First-principles data

* AgSn2 [R-3m]: DFT (PBE) (remark: doubtful: the k-mesh, or the interpolation on it, may be too coarse) density of states within about 0.2 eV of the Fermi level 0.412 states/eV per atom, mean Fermi velocity 11.22 10⁵ m/s